First-principles data

According to transition-state theory on rev-vdW-DF2//r2SCAN+rVV10, triethylaluminium adsorbed on a full inhibitor layer of (dimethylamino)trimethylsilane (bound by SiMe3(NMe2) + H* → SiC3H9* + C2H7N; 0.7 per nm²) on SiOCH model surface of methylated a-SiO$_2$ (2.8 Si-CH$_3$/nm², 1.4 OH/nm²) (1.45 nm² cell) (remark: not checked against measurements; one patch of a glass that a learned potential made; the slab may have a lower form; with estimated vibrations) has a 150 °C rate constant for desorption as the intact molecule, as log10(k/s⁻¹) of 12.1.